dissociation of adsorbed Si2Cl6 into 2 SiCl3* on the Si-terminated (111) surface of C54-TiSi2 precovered with 3.7 CH3CH(CH3)O nm⁻², 1.36 nm² cell; RPBE//rev-vdW-DF2 (remark: the surface itself rearranges; the barrier may be too high, as the path starts above the reactants' lowest state; the layer rearranges into a higher form than its reference, and a lower one may exist; only an estimate, as no saddle converged; the reactant is unbound in this method, so this means little); forward activation barrier from the adsorbed reactant: 3.01 eV
hydroxylated m-HfO2(-111) with 2.3 terminal and 2.3 bridging OH groups per nm², gain peak (mostly the antisymmetric C-H stretch of CH3 bonded to In; the higher in wavenumber of 2 such) in the infrared difference spectrum (after less before, reacting groups only, field normal to the surface, 20 cm-1 line width) of the step O-H* + InMe3 → O-InMe2* + CH4, 1.3 nm² cell; r2SCAN+rVV10 (remark: not checked against measurements; noisy force constants; the product may have lower forms); IR intensity gained per cell (single-line equivalent at equal height): 2.3 km/mol